bare Si(100), with buckled dimers (p(2×2)), surface Si atom (bonded to Si, and to 2 F and N of the adsorbate; 0.1 Å above the adsorbate-free surface's top heavy atom) beside reacted NF3 (split into N (on Si) and 3 × F (on Si)), coverage 0.85 per nm²; HSE06 ΔSCF on r2SCAN+rVV10 geometries (remark: other products may be lower); Si 2p3/2 core-electron binding energy (CEBE) from the adsorbate-free substrate's vacuum level on a scale anchored to one measured line: 107.04 eV; ΔEB(Si 2p3/2) relative to the substrate line: 2.75 eV
aluminum arsenide, vacant As lattice site, net charge +1 e; r2SCAN + T-matrix (remark: not checked against measurements; the defect's scattering is probably a little low; a weak resonance can come from the cell's size; a lower structure may have been missed; this charge state may not be the stable one; rough, as an atom is too loosely held to be harmonic); phonon frequency at the scattering resonance: 1.4 THz
trisilylamine adsorbed on a free monolayer of MoS2, non-dissociative adsorption, θ = 0.72 nm⁻²; r2SCAN+rVV10; deformation energy of the surface: 0.00 eV; molecular deformation energy on adsorption: 0.05 eV; adsorbate-surface interaction energy E_int at the adsorbed geometry: -0.50 eV; nonlocal correlation contribution to the adsorption energy (dispersion): -0.38 eV
the reaction Ti(CH3CH(CH2)CH3)Br3* → TiBr3* + CH3CH(CH2)CH3* on Al-terminated Al3Ti(110); harmonic transition-state theory on RPBE//rev-vdW-DF2; log10 of the forward rate coefficient in s⁻¹ at 200 °C: 9.5; log10 of the forward rate coefficient in s⁻¹ at 300 °C: 10.1; log10 of the forward rate coefficient in s⁻¹ at 400 °C: 10.5
cobalt disilicide [Fm-3m], Si-on-Co antisite defect (Si_Co); r2SCAN + dilute-defect thermodynamics with r2SCAN vibrations (remark: not checked against measurements; the vibrations may not be converged with the k-points); log10 of the equilibrium defect concentration per lattice site at 400 °C in the stoichiometric crystal: -6.8; lg cd at thermal equilibrium, 400 °C, +0.2 at.% Co off stoichiometry, cd per lattice site: -12.7; lg cd at thermal equilibrium, 400 °C, +0.2 at.% Si off stoichiometry, cd per lattice site: -2.7
bare, unpassivated amorphous InGaZnO4, surface O atom (bonded to 2 Ga, and to B of the adsorbate; 0.3 Å below the adsorbate-free surface's top heavy atom) beside intact adsorbed BF3, coverage 0.86 × 10¹⁴ cm⁻²; PBEsol ΔSCF on r2SCAN+rVV10 geometries (remark: its lab check passed, but had no case like this; one small patch, and a learned potential made the glass); O 1s core-electron binding energy (CEBE) from the adsorbate-free substrate's vacuum level on a scale anchored to one measured line: 537.85 eV; ΔEB(O 1s) relative to the substrate line: 1.76 eV
amorphous SiCN:H with a hydrogen content of 21 at.% (simulation cell Si46N32C26H28), one HF molecule, most favorable site in one cell, center to nearest glass atom 2.01 Å before insertion, shortest contact after insertion 1.62 Å for H–N; rev-vdW-DF2 on r2SCAN+rVV10 geometries (remark: not checked against measurements; the glass is a bond-switching model; for the intact gas, which may also react with the glass); insertion energy (from the gas phase, negative when bound): -0.72 eV
Σ5 (210)[001] symmetric tilt grain boundary in rock-salt TiN; PBEsol + Landauer transport (remark: the same calculation in r2SCAN missed its lab check on pure metals' clean boundaries); AR: 1.75 fΩ m²; mean electron reflection probability: 68.1 %; area-normalized Landauer conductance: 0.3892 ×10¹⁵ S/m²
fcc Ir(111) / 4 atomic planes of W2N (fcc metal with ordered N in half of its octahedral holes)(001) / fcc Ir(111) junction, written from the bottom layer up, lattice-matched with 15:5:15 surface cells, strains up to 2.8%, close-packed rows misoriented by 4° at the lower interface and 4° at the upper, upper lead in the same crystal orientation as the lower; PBEsol + Landauer transport (remark: the same calculation in r2SCAN missed its lab check on sharp joins of pure metals; an idealized interface; a layer is distorted or partly rebuilt); AR: 2.80 fΩ m²; mean electron reflection probability: 84.5 %; area-normalized Landauer conductance: 0.3020 ×10¹⁵ S/m²
hydroxylated α-Al2O3(0001) surface (15.3 bridging OH nm⁻²), reaction O-H* + O-ZnEt* → (O)2Zn* + C2H6 (later ligand exchange; following O-H* + ZnEt2 → O-ZnEt* + C2H6; the grafted Zn is bonded to one O and two OH of the surface), 1.37 nm² simulation cell; ωB97M-V//r2SCAN+rVV10 (remark: not checked against measurements); ΔE to the non-interacting products (reaction energy): 0.40 eV; surface reaction energy excluding product desorption: 0.11 eV; energy required to desorb the gaseous product: 0.29 eV
amorphous HfO2 with 6.7 OH per 100 Å² of surface, HfCl4 adsorbed on a full inhibitor layer of aniline (bound by aniline + OH* → C6H6N* + H2O; 4.2 per nm²), 1.19 nm² surface unit cell, gas-phase pressure of 10 Pa; transition-state theory on optB88-vdW//r2SCAN+rVV10 (remark: not checked against measurements; one patch of a glass that a learned potential made; with estimated vibrations); log10 θ_mol,eq (fractional, non-reactive) at 250 °C: -8.5
CH3CCH2N(CH3)CH3* on Al/Ni-terminated NiAl(110); RPBE//rev-vdW-DF2 (remark: the same calculation in rev-vdW-DF2 missed its lab check); formation energy taking CH4(g), NH3(g) and H2(g) as reference states: 6.73 eV